When LaPd2Zn3 (space group P6/mmm) is calculated with DFT (r2SCAN), the reflectance at a wavelength of 450 nm is 42 %, the reflectance at a wavelength of 550 nm is 51 %, the reflectance at a wavelength of 633 nm is 67 % and the reflectance at a wavelength of 650 nm is 69 %. We ran DFT (r2SCAN) on PaRu3Ga2 (space group P-3m1) and found that its reflectance at a wavelength of 450 nm is 51 %, its reflectance at a wavelength of 550 nm is 51 %, its reflectance at a wavelength of 633 nm is 51 % and its reflectance at a wavelength of 650 nm is 51 %. When CuCaBaGe₂Si (space group No. 69) is calculated with DFT (r2SCAN), the reflectance at a wavelength of 450 nm is 45 %, the reflectance at a wavelength of 550 nm is 44 %, the reflectance at a wavelength of 633 nm is 42 % and the reflectance at a wavelength of 650 nm is 42 %. We ran DFT (r2SCAN) on AgPdMgGe (space group No. 216) and found that its reflectance at a wavelength of 450 nm is 54 %, its reflectance at a wavelength of 550 nm is 50 %, its reflectance at a wavelength of 633 nm is 44 % and its reflectance at a wavelength of 650 nm is 42 %. We ran DFT (r2SCAN) on InRu₅Y₂Si₂ (space group No. 127) and found that its reflectance at a wavelength of 450 nm is 48 %, its reflectance at a wavelength of 550 nm is 43 %, its reflectance at a wavelength of 633 nm is 42 % and its reflectance at a wavelength of 650 nm is 42 %. When ScNbSnC (space group P63mc) is calculated with DFT (r2SCAN), the reflectance at a wavelength of 450 nm is 47 %, the reflectance at a wavelength of 550 nm is 53 %, the reflectance at a wavelength of 633 nm is 51 % and the reflectance at a wavelength of 650 nm is 51 %. When Ca₃N₄ (space group No. 12) is calculated with DFT (r2SCAN), the reflectance at a wavelength of 450 nm is 37 %, the reflectance at a wavelength of 550 nm is 34 %, the reflectance at a wavelength of 633 nm is 40 % and the reflectance at a wavelength of 650 nm is 43 %. When Sn₁₁Ba₃ (space group No. 71) is calculated with DFT (r2SCAN), the reflectance at a wavelength of 450 nm is 64 %, the reflectance at a wavelength of 550 nm is 65 %, the reflectance at a wavelength of 633 nm is 65 % and the reflectance at a wavelength of 650 nm is 65 %. When In₃Ru₂Y₂ (space group No. 12) is calculated with DFT (r2SCAN), the reflectance at a wavelength of 450 nm is 52 %, the reflectance at a wavelength of 550 nm is 48 %, the reflectance at a wavelength of 633 nm is 48 % and the reflectance at a wavelength of 650 nm is 49 %. When PrRuSi (space group P4/nmm) is calculated with DFT (r2SCAN), the reflectance at a wavelength of 450 nm is 46 %, the reflectance at a wavelength of 550 nm is 48 %, the reflectance at a wavelength of 633 nm is 41 % and the reflectance at a wavelength of 650 nm is 41 %. When AlInCu₂Ni₂Ti₂ (space group No. 115) is calculated with DFT (r2SCAN), the reflectance at a wavelength of 450 nm is 42 %, the reflectance at a wavelength of 550 nm is 44 %, the reflectance at a wavelength of 633 nm is 43 % and the reflectance at a wavelength of 650 nm is 43 %. When Be₂AuPt₃ (space group No. 123) is calculated with DFT (r2SCAN), the reflectance at a wavelength of 450 nm is 52 %, the reflectance at a wavelength of 550 nm is 60 %, the reflectance at a wavelength of 633 nm is 64 % and the reflectance at a wavelength of 650 nm is 65 %. We ran DFT (r2SCAN) on Mg3CuSn (space group Pmma) and found that its reflectance at a wavelength of 450 nm is 78 %, its reflectance at a wavelength of 550 nm is 78 %, its reflectance at a wavelength of 633 nm is 77 % and its reflectance at a wavelength of 650 nm is 77 %. When CuPd₂Ni (space group No. 123) is calculated with DFT (r2SCAN), the reflectance at a wavelength of 450 nm is 60 %, the reflectance at a wavelength of 550 nm is 66 %, the reflectance at a wavelength of 633 nm is 68 % and the reflectance at a wavelength of 650 nm is 68 %. When Cu₃NiY₃ (space group No. 12) is calculated with DFT (r2SCAN), the reflectance at a wavelength of 450 nm is 51 %, the reflectance at a wavelength of 550 nm is 58 %, the reflectance at a wavelength of 633 nm is 62 % and the reflectance at a wavelength of 650 nm is 62 %. We ran DFT (r2SCAN) on Fe₂Mo₂Y (space group No. 139) and found that its reflectance at a wavelength of 450 nm is 60 %, its reflectance at a wavelength of 550 nm is 59 %, its reflectance at a wavelength of 633 nm is 54 % and its reflectance at a wavelength of 650 nm is 53 %. We ran DFT (r2SCAN) on CuNi₆Fe (space group No. 123) and found that its reflectance at a wavelength of 450 nm is 66 %, its reflectance at a wavelength of 550 nm is 67 %, its reflectance at a wavelength of 633 nm is 70 % and its reflectance at a wavelength of 650 nm is 70 %. When CuIr₄Rh₅ (space group No. 123) is calculated with DFT (r2SCAN), the reflectance at a wavelength of 450 nm is 76 %, the reflectance at a wavelength of 550 nm is 78 %, the reflectance at a wavelength of 633 nm is 78 % and the reflectance at a wavelength of 650 nm is 78 %. When CeHf3N4 (space group R-3m) is calculated with DFT (r2SCAN), the reflectance at a wavelength of 450 nm is 54 %, the reflectance at a wavelength of 550 nm is 67 %, the reflectance at a wavelength of 633 nm is 73 % and the reflectance at a wavelength of 650 nm is 73 %. We ran DFT (r2SCAN) on Pt₂Sc₃La (space group No. 26) and found that its reflectance at a wavelength of 450 nm is 42 %, its reflectance at a wavelength of 550 nm is 50 %, its reflectance at a wavelength of 633 nm is 56 % and its reflectance at a wavelength of 650 nm is 56 %. When Y2CuAl7 (space group P4mm) is calculated with DFT (r2SCAN), the reflectance at a wavelength of 450 nm is 60 %, the reflectance at a wavelength of 550 nm is 61 %, the reflectance at a wavelength of 633 nm is 62 % and the reflectance at a wavelength of 650 nm is 61 %. We ran DFT (r2SCAN) on W₄TiB₆ (space group No. 65) and found that its reflectance at a wavelength of 450 nm is 51 %, its reflectance at a wavelength of 550 nm is 59 %, its reflectance at a wavelength of 633 nm is 64 % and its reflectance at a wavelength of 650 nm is 65 %. We ran DFT (r2SCAN) on SrAu5Ga2 (space group Immm) and found that its reflectance at a wavelength of 450 nm is 64 %, its reflectance at a wavelength of 550 nm is 71 %, its reflectance at a wavelength of 633 nm is 71 % and its reflectance at a wavelength of 650 nm is 71 %. We ran DFT (r2SCAN) on Zn₃Ti₂Sc (space group No. 123) and found that its reflectance at a wavelength of 450 nm is 50 %, its reflectance at a wavelength of 550 nm is 51 %, its reflectance at a wavelength of 633 nm is 53 % and its reflectance at a wavelength of 650 nm is 54 %.